Crystal	Space group	Method	Remark	Result
La$_{3}$Th$_{2}$Ge$_{3}$	No. 193	r2SCAN meta-GGA	-	modulus of rigidity 30 GPa; Young's modulus E 77 GPa
Cs5La12Ga18Ge10	Pmm2	r²SCAN+rVV10	the magnetic order is undecided	magnetic moment per atom 0.01 μ_B/atom